Calculations on a Mo atom (bonded to 5 Cl, and to O of the surface) of intact adsorbed MoCl5 on Ru(0001) surface with a 1/4 ML p(2×2) oxygen adlayer in hcp hollow sites (θ = 0.99 nm⁻²) with PBEsol ΔSCF on r2SCAN+rVV10 geometries (remark: its lab check passed, but had no case like this; its calibration, in a metal, may not carry over; at best metastable, as a reacted form is lower; about the mean of a spin-split line; less sure for a transition metal in a compound) yield a Mo 3d5/2 core-level binding energy relative to EF (calibrated against one experimental peak) of 228.64 eV.